1. TiNbN2 in P4/mmm: GGA-PBEsol DOS within ~0.2 eV of E_F 0.471 states/eV per atom, average electron speed at the Fermi level 7.599 10⁵ m/s
2. Ag3Cu3Sn2 in Pm, +1.5% uniaxial strain along [010]: LDA DOS within ~0.2 eV of E_F 0.249 states/eV per atom, E_strained − E_unstrained 1.131 meV atom⁻¹, uniaxial normal stress (compression negative) 1.554 GPa
3. Pd3ZrSi3Ge in Pm: r²SCAN DOS within ~0.2 eV of E_F 0.358 states/eV per atom
4. Au2CaBaSi2 in Pmm2, -3% uniaxial strain along [001]: GGA-PBEsol DOS within ~0.2 eV of E_F 0.572 states/eV per atom, uniaxial normal stress (compression negative) -2.701 GPa
5. HgBiO2 in P63/mmc, at 1.5 GPa: GGA-PBE DOS within ~0.2 eV of E_F 0.571 states/eV per atom
6. Pd5Co2Fe3 in C2/m, +1.6% biaxial strain in the (100) plane: GGA-PBE DOS within ~0.2 eV of E_F 0.931 states/eV per atom, spin polarization near the Fermi level -69.70 %, largest atomic spin magnetic moment 3.039 μB, E_strained − E_unstrained 6.383 meV atom⁻¹, average in-plane stress (σ_xx + σ_yy)/2 (tensile > 0) 4.657 GPa
7. Ru2CoNiGe4 in R-3m: GGA-PBEsol DOS within ~0.2 eV of E_F 0.783 states/eV per atom
8. MoNbN in P3m1, on the lattice of TaNbN: GGA-PBEsol DOS within ~0.2 eV of E_F 0.672 states/eV per atom, average electron speed at the Fermi level 5.238 10⁵ m/s
9. MoFe2B4 in Immm: GGA-PBEsol DOS within ~0.2 eV of E_F 0.530 states/eV per atom, spin polarization near the Fermi level -61.65 %, largest atomic spin magnetic moment 0.709 μB
10. NbTi in Cmmm, +1% biaxial strain in the (010) plane: GGA-PBEsol DOS within ~0.2 eV of E_F 1.750 states/eV per atom, average electron speed at the Fermi level 3.531 10⁵ m/s, E_strained − E_unstrained 1.707 meV atom⁻¹, average in-plane stress (σ_xx + σ_yy)/2 (tensile > 0) 1.698 GPa
11. ordered AlP0.5As0.5 in R-3m, +2% biaxial strain in the (0001) plane, other dimensions held: GGA-PBE DOS within ~0.2 eV of E_F 0.373 states/eV per atom, average electron speed at the Fermi level 6.716 10⁵ m/s, E_strained − E_unstrained 8.725 meV atom⁻¹, average in-plane stress (σ_xx + σ_yy)/2 (tensile > 0) 3.778 GPa
12. TaHf3N4 in R-3m, at 1.5 GPa: LDA DOS within ~0.2 eV of E_F 0.342 states/eV per atom
13. CeSi (cerium monosilicide) in Pnma, -2% uniaxial strain along [010]: GGA-PBE DOS within ~0.2 eV of E_F 2.801 states/eV per atom, spin polarization near the Fermi level 53.12 %, largest atomic spin magnetic moment 0.644 μB, E_strained − E_unstrained 2.849 meV atom⁻¹, uniaxial normal stress (compression negative) -1.997 GPa
14. ordered W0.5Mo0.5Ni3 in P-6m2: AM05 DOS within ~0.2 eV of E_F 0.906 states/eV per atom
15. 1T-tantalum diselenide: r2SCAN+rVV10 DOS within ~0.2 eV of E_F 0.515 states/eV per atom, average electron speed at the Fermi level 5.240 10⁵ m/s
16. CuZr in P4/nmm, on the lattice of ZrAg: PBE+SOC DOS within ~0.2 eV of E_F 0.662 states/eV per atom, average electron speed at the Fermi level 4.176 10⁵ m/s